{"compound": "monoclinic Al7Sb2Te8", "space_group": "C2", "method": "r2SCAN+rVV10", "calculated density [g/cc]": 4.37, "E_compound − E_competing phases [meV per atom]": 24, "cohesive energy per atom [eV per atom]": 3.47}
{"compound": "ScTcC2", "space_group": "R3m", "method": "r2SCAN", "calculated density [g/cc]": 6.39, "E_compound − E_competing phases [meV per atom]": 109, "cohesive energy per atom [eV per atom]": 6.73, "DOS at the Fermi level [per eV per atom]": 0.08}
{"compound": "PtCu3N", "space_group": "Pm-3m", "method": "r2SCAN", "calculated density [g/cc]": 11.64, "E_compound − E_competing phases [meV per atom]": 252, "cohesive energy per atom [eV per atom]": 4.31, "DOS at the Fermi level [per eV per atom]": 0.25}
{"compound": "trigonal VAl38N39", "space_group": "P31m", "method": "r2SCAN", "calculated density [g/cc]": 3.30, "E_compound − E_competing phases [meV per atom]": 38, "cohesive energy per atom [eV per atom]": 5.79}